We ran HISS on a V_O filled by one H in amorphous In-Mg-O, In:Mg = 5:1 (remark: a learned potential made the glass; not checked against measurements) and found that its standard deviation over sites of the reaction energy per H of filling the vacancy from H2 gas (charge 0 when empty and +1 when filled, Fermi level at the conduction band minimum) is 0.24 eV and its standard deviation over sites of the reaction energy per H of filling the vacancy from H2 gas (charge +2 when empty and +1 when filled, Fermi level at the conduction band minimum) is 0.55 eV.
When a V_O filled by one H in amorphous In-Si-O, In:Si = 14:1 is calculated with r²SCAN (remark: a learned potential made the glass; not checked against measurements), the standard deviation over sites of the reaction energy per H of filling the vacancy from H2 gas (charge +2 when empty and +1 when filled, Fermi level at the conduction band minimum) is 0.27 eV.
When an O vacancy occupied by two H in amorphous In-Zn oxide with In:Zn = 1:1 is calculated with DD-PBE0 (remark: a learned potential made the glass; not checked against measurements), the standard deviation over sites of the reaction energy per H of filling the vacancy from H2 gas (charge 0 when empty and 0 when filled, Fermi level at the conduction band minimum) is 0.16 eV.
When an H atom trapped in an O vacancy in amorphous In-Ga-Sn-Zn oxide (In:Ga:Sn:Zn = 2:1:1:2) is calculated with DD-PBE0 (remark: a learned potential made the glass; not checked against measurements), the standard deviation over sites of the reaction energy per H of filling the vacancy from H2 gas (charge 0 when empty and +1 when filled, Fermi level at the conduction band minimum) is 0.31 eV and the standard deviation over sites of the reaction energy per H of filling the vacancy from H2 gas (charge +2 when empty and +1 when filled, Fermi level at the conduction band minimum) is 0.53 eV.